Calculated properties

Formula; Space group; Theory; Net magnetic moment [μB/atom]
CaSn4Te5; I4/mmm; DFT-r2SCAN; 0.00
ScNbO4; C2/c; DFT-HSE06; 0.00
CuMg2GaS4; Pmn2_1; DFT-r2SCAN; 0.00
V4Ni5; I4/mmm; DFT-r2SCAN; 0.00
Hf6N; P-31m; r2SCAN+rVV10; 0.00
Ba16Zr3Ti12ReO48; R3m; DFT-r2SCAN; 0.00
CsAsBr4; P-1; r2SCAN+rVV10; 0.00
rock salt ZrC; -; DFT-PBEsol; 0.00
HgCdSn2Sb4; I-4; r2SCAN+rVV10; 0.00
Bi23AlGe2O40; P1; r2SCANh; 0.00
BaCu4As2; R-3m; DFT-r2SCAN; 0.00
B1 HfN; -; revTPSS; 0.00